Simulation summary

## amorphous Zn₀.₅₇Si₀.₃Ge₀.₁₃Ox
r²SCAN+rVV10 results
remark: a learned potential made the glass; this method failed its lab check; its conductivities tend to be low
100 K thermal conductivity by the Allen-Feldman (AF) method: 0.401 W/(m·K)
150 K thermal conductivity by the Allen-Feldman (AF) method: 0.508 W/(m·K)
200 K thermal conductivity by the Allen-Feldman (AF) method: 0.574 W/(m·K)
250 K thermal conductivity by the Allen-Feldman (AF) method: 0.619 W/(m·K)
400 K thermal conductivity by the Allen-Feldman (AF) method: 0.694 W/(m·K)
500 K thermal conductivity by the Allen-Feldman (AF) method: 0.719 W/(m·K)

## amorphous Si-Sr-O-N (cation ratio Si:Sr = 81:19, N/(N+O) = 0.56)
r²SCAN+rVV10 results
remark: a learned potential made the glass; this method failed its lab check; its conductivities tend to be low
600 K thermal conductivity by the Allen-Feldman (AF) method: 1.11 W/(m·K)

## amorphous silicon-boron-carbon (19 at.% Si, 28 at.% B and 53 at.% C, 2.455 g/cc)
r²SCAN+rVV10 results
remark: a learned potential made the glass; this method failed its lab check; its conductivities tend to be low
100 K thermal conductivity by the Allen-Feldman (AF) method: 0.476 W/(m·K)
150 K thermal conductivity by the Allen-Feldman (AF) method: 0.784 W/(m·K)
200 K thermal conductivity by the Allen-Feldman (AF) method: 1.03 W/(m·K)
250 K thermal conductivity by the Allen-Feldman (AF) method: 1.21 W/(m·K)
400 K thermal conductivity by the Allen-Feldman (AF) method: 1.53 W/(m·K)
500 K thermal conductivity by the Allen-Feldman (AF) method: 1.63 W/(m·K)

## amorphous tin zinc indium oxide (Sn₀.₅₁Zn₀.₃₅In₀.₁₄O₁.₅₈)
r²SCAN+rVV10 results
remark: a learned potential made the glass; this method failed its lab check; its conductivities tend to be low
600 K thermal conductivity by the Allen-Feldman (AF) method: 0.904 W/(m·K)

## amorphous germanium-arsenic-selenium (20 at.% Ge, 30 at.% As and 50 at.% Se)
r²SCAN+rVV10 results
remark: a learned potential made the glass; this method failed its lab check; its conductivities tend to be low
100 K thermal conductivity by the Allen-Feldman (AF) method: 0.136 W/(m·K)
150 K thermal conductivity by the Allen-Feldman (AF) method: 0.145 W/(m·K)
200 K thermal conductivity by the Allen-Feldman (AF) method: 0.148 W/(m·K)
250 K thermal conductivity by the Allen-Feldman (AF) method: 0.150 W/(m·K)
400 K thermal conductivity by the Allen-Feldman (AF) method: 0.153 W/(m·K)
500 K thermal conductivity by the Allen-Feldman (AF) method: 0.153 W/(m·K)

## amorphous La₀.₅₃Si₀.₂₆Al₀.₂₁Ox
r²SCAN+rVV10 results
remark: a learned potential made the glass; this method failed its lab check; its conductivities tend to be low
100 K thermal conductivity by the Allen-Feldman (AF) method: 0.376 W/(m·K)
150 K thermal conductivity by the Allen-Feldman (AF) method: 0.500 W/(m·K)
200 K thermal conductivity by the Allen-Feldman (AF) method: 0.583 W/(m·K)
250 K thermal conductivity by the Allen-Feldman (AF) method: 0.639 W/(m·K)
400 K thermal conductivity by the Allen-Feldman (AF) method: 0.729 W/(m·K)
500 K thermal conductivity by the Allen-Feldman (AF) method: 0.757 W/(m·K)

## amorphous tin indium oxide (Sn₀.₅₈In₀.₄₂O₁.₇₉)
r²SCAN+rVV10 results
remark: a learned potential made the glass; this method failed its lab check; its conductivities tend to be low
600 K thermal conductivity by the Allen-Feldman (AF) method: 0.889 W/(m·K)

## amorphous La75Hf25 oxide
r²SCAN+rVV10 results
remark: a learned potential made the glass; this method failed its lab check; its conductivities tend to be low
600 K thermal conductivity by the Allen-Feldman (AF) method: 0.829 W/(m·K)

## amorphous Zn₀.₄₈Mg₀.₃In₀.₁₂Ga₀.₁Ox
r²SCAN+rVV10 results
remark: a learned potential made the glass; this method failed its lab check; its conductivities tend to be low
100 K thermal conductivity by the Allen-Feldman (AF) method: 0.450 W/(m·K)
150 K thermal conductivity by the Allen-Feldman (AF) method: 0.599 W/(m·K)
200 K thermal conductivity by the Allen-Feldman (AF) method: 0.702 W/(m·K)
250 K thermal conductivity by the Allen-Feldman (AF) method: 0.772 W/(m·K)
400 K thermal conductivity by the Allen-Feldman (AF) method: 0.878 W/(m·K)
500 K thermal conductivity by the Allen-Feldman (AF) method: 0.909 W/(m·K)

## amorphous Si-Mg-O-N (cation ratio Si:Mg = 77:23, N/(N+O) = 0.68)
r²SCAN+rVV10 results
remark: a learned potential made the glass; this method failed its lab check; its conductivities tend to be low
600 K thermal conductivity by the Allen-Feldman (AF) method: 1.54 W/(m·K)

## amorphous Si78H22 at 2.140 g/cm³
r²SCAN+rVV10 results
remark: a learned potential made the glass; this method failed its lab check; its conductivities tend to be low
600 K thermal conductivity by the Allen-Feldman (AF) method: 0.645 W/(m·K)

## amorphous Hf-Si-O-N (cation ratio Hf:Si = 77:23, N/(N+O) = 0.29)
r²SCAN+rVV10 results
remark: a learned potential made the glass; this method failed its lab check; its conductivities tend to be low
100 K thermal conductivity by the Allen-Feldman (AF) method: 0.356 W/(m·K)
150 K thermal conductivity by the Allen-Feldman (AF) method: 0.487 W/(m·K)
200 K thermal conductivity by the Allen-Feldman (AF) method: 0.591 W/(m·K)
250 K thermal conductivity by the Allen-Feldman (AF) method: 0.668 W/(m·K)
400 K thermal conductivity by the Allen-Feldman (AF) method: 0.801 W/(m·K)
500 K thermal conductivity by the Allen-Feldman (AF) method: 0.844 W/(m·K)

## amorphous Sb12Te49Se39
r²SCAN+rVV10 results
remark: a learned potential made the glass; this method failed its lab check; its conductivities tend to be low
600 K thermal conductivity by the Allen-Feldman (AF) method: 0.144 W/(m·K)

## amorphous Si50Na35K15 oxide
r²SCAN+rVV10 results
remark: a learned potential made the glass; the cells have voids; this method failed its lab check; its conductivities tend to be low
600 K thermal conductivity by the Allen-Feldman (AF) method: 0.751 W/(m·K)

## amorphous germanium-selenium (50 at.% Ge and 50 at.% Se)
r²SCAN+rVV10 results
remark: a learned potential made the glass; this method failed its lab check; its conductivities tend to be low
600 K thermal conductivity by the Allen-Feldman (AF) method: 0.208 W/(m·K)

## amorphous Hf-Zr-O-N (cation ratio Hf:Zr = 91:9, N/(N+O) = 0.46)
r²SCAN+rVV10 results
remark: a learned potential made the glass; this method failed its lab check; its conductivities tend to be low
100 K thermal conductivity by the Allen-Feldman (AF) method: 0.417 W/(m·K)
150 K thermal conductivity by the Allen-Feldman (AF) method: 0.563 W/(m·K)
200 K thermal conductivity by the Allen-Feldman (AF) method: 0.677 W/(m·K)
250 K thermal conductivity by the Allen-Feldman (AF) method: 0.762 W/(m·K)
400 K thermal conductivity by the Allen-Feldman (AF) method: 0.901 W/(m·K)
500 K thermal conductivity by the Allen-Feldman (AF) method: 0.944 W/(m·K)

## amorphous Si-B-Al-O-N (cation ratio Si:B:Al = 89:6:5, N/(N+O) = 0.45)
r²SCAN+rVV10 results
remark: a learned potential made the glass; this method failed its lab check; its conductivities tend to be low
600 K thermal conductivity by the Allen-Feldman (AF) method: 1.37 W/(m·K)

## amorphous Hf-Lu-Si-O-N (cation ratio Hf:Lu:Si = 85:9:6, N/(N+O) = 0.5)
r²SCAN+rVV10 results
remark: a learned potential made the glass; this method failed its lab check; its conductivities tend to be low
600 K thermal conductivity by the Allen-Feldman (AF) method: 0.900 W/(m·K)

## amorphous La₀.₄Sr₀.₃₆Zr₀.₂₄Ox
r²SCAN+rVV10 results
remark: a learned potential made the glass; this method failed its lab check; its conductivities tend to be low
100 K thermal conductivity by the Allen-Feldman (AF) method: 0.426 W/(m·K)
150 K thermal conductivity by the Allen-Feldman (AF) method: 0.553 W/(m·K)
200 K thermal conductivity by the Allen-Feldman (AF) method: 0.635 W/(m·K)
250 K thermal conductivity by the Allen-Feldman (AF) method: 0.689 W/(m·K)
400 K thermal conductivity by the Allen-Feldman (AF) method: 0.766 W/(m·K)
500 K thermal conductivity by the Allen-Feldman (AF) method: 0.787 W/(m·K)

## amorphous Si-Sr-Al-O-N (cation ratio Si:Sr:Al = 51:30:19, N/(N+O) = 0.19)
r²SCAN+rVV10 results
remark: a learned potential made the glass; this method failed its lab check; its conductivities tend to be low
100 K thermal conductivity by the Allen-Feldman (AF) method: 0.378 W/(m·K)
150 K thermal conductivity by the Allen-Feldman (AF) method: 0.515 W/(m·K)
200 K thermal conductivity by the Allen-Feldman (AF) method: 0.611 W/(m·K)
250 K thermal conductivity by the Allen-Feldman (AF) method: 0.680 W/(m·K)
400 K thermal conductivity by the Allen-Feldman (AF) method: 0.800 W/(m·K)
500 K thermal conductivity by the Allen-Feldman (AF) method: 0.842 W/(m·K)

## amorphous Si-Y-Al-O-N (cation ratio Si:Y:Al = 72:21:7, N/(N+O) = 0.72)
r²SCAN+rVV10 results
remark: a learned potential made the glass; this method failed its lab check; its conductivities tend to be low
100 K thermal conductivity by the Allen-Feldman (AF) method: 0.399 W/(m·K)
150 K thermal conductivity by the Allen-Feldman (AF) method: 0.611 W/(m·K)
200 K thermal conductivity by the Allen-Feldman (AF) method: 0.772 W/(m·K)
250 K thermal conductivity by the Allen-Feldman (AF) method: 0.893 W/(m·K)
400 K thermal conductivity by the Allen-Feldman (AF) method: 1.11 W/(m·K)
500 K thermal conductivity by the Allen-Feldman (AF) method: 1.18 W/(m·K)

## amorphous Hf56Al20Zr17Nb7 oxide
r²SCAN+rVV10 results
remark: a learned potential made the glass; this method failed its lab check; its conductivities tend to be low
100 K thermal conductivity by the Allen-Feldman (AF) method: 0.392 W/(m·K)
150 K thermal conductivity by the Allen-Feldman (AF) method: 0.555 W/(m·K)
200 K thermal conductivity by the Allen-Feldman (AF) method: 0.682 W/(m·K)
250 K thermal conductivity by the Allen-Feldman (AF) method: 0.775 W/(m·K)
400 K thermal conductivity by the Allen-Feldman (AF) method: 0.932 W/(m·K)
500 K thermal conductivity by the Allen-Feldman (AF) method: 0.981 W/(m·K)

## amorphous Ge–Si–S (22 at.% Ge, 44 at.% Si and 34 at.% S)
r²SCAN+rVV10 results
remark: a learned potential made the glass; this method failed its lab check; its conductivities tend to be low
100 K thermal conductivity by the Allen-Feldman (AF) method: 0.257 W/(m·K)
150 K thermal conductivity by the Allen-Feldman (AF) method: 0.301 W/(m·K)
200 K thermal conductivity by the Allen-Feldman (AF) method: 0.323 W/(m·K)
250 K thermal conductivity by the Allen-Feldman (AF) method: 0.336 W/(m·K)
400 K thermal conductivity by the Allen-Feldman (AF) method: 0.352 W/(m·K)
500 K thermal conductivity by the Allen-Feldman (AF) method: 0.356 W/(m·K)

## amorphous Si₀.₄₁Ca₀.₂₅B₀.₁₉Al₀.₁₅Ox
r²SCAN+rVV10 results
remark: a learned potential made the glass; this method failed its lab check; its conductivities tend to be low
100 K thermal conductivity by the Allen-Feldman (AF) method: 0.436 W/(m·K)
150 K thermal conductivity by the Allen-Feldman (AF) method: 0.586 W/(m·K)
200 K thermal conductivity by the Allen-Feldman (AF) method: 0.685 W/(m·K)
250 K thermal conductivity by the Allen-Feldman (AF) method: 0.755 W/(m·K)
400 K thermal conductivity by the Allen-Feldman (AF) method: 0.875 W/(m·K)
500 K thermal conductivity by the Allen-Feldman (AF) method: 0.917 W/(m·K)